Task: estimate the DFT-PBEsol result for CdSiP2 chalcopyrite (-2.4% axial strain along [110] at fixed cross-section).
Answer: hole mass (harmonic mean over directions) 0.272 m_e, energy relative to the unstrained cell 5.645 meV/atom and uniaxial stress, positive in tension -3.665 GPa
As measured, unstrained CdSiP2 (chalcopyrite, I-42d) has a hole mass of 0.7 m_e.

Task: estimate the DFT-r2SCAN result for La2Te3 (space group Fddd).
Answer: hole mass (harmonic mean over directions) 0.597 m_e

Task: estimate the DFT-PBEsol result for Ca3WO6 (space group P21/c, No. 14) (+2.4% axial strain along [100] at fixed cross-section) (remark: doubtful).
Answer: hole mass (harmonic mean over directions) 3.770 m_e

Task: estimate the LMBJ result for ScHf2NbO8 (space group I-4m2, No. 119).
Answer: hole mass (harmonic mean over directions) 3.485 m_e

Task: estimate the DFT-r2SCAN result for GaAl4N2As3 (space group I-4m2, No. 119) (remark: doubtful).
Answer: hole mass (harmonic mean over directions) 0.437 m_e

Q: What does DFT-r2SCAN give for OsIn3 (space group P42/mnm, No. 136)?
A: The hole mass (harmonic mean over directions) is 0.585 m_e, the shear modulus (Hill average) is 59.43 GPa, the Young's modulus (Hill average) is 149.9 GPa, the elastic constant C11 is 182.4 GPa and the elastic constant C12 is 72.74 GPa.

Task: estimate the r2SCAN+D3(BJ) result for C3I3N3 (space group R-3c) (at 4.5 GPa) (remark: doubtful).
Answer: hole mass (harmonic mean over directions) 1.699 m_e

Q: What does optB86b-vdW give for Sr2CN2Cl2 (space group P-3m1, No. 164) (remark: doubtful)?
A: The hole mass (harmonic mean over directions) is 3.222 m_e.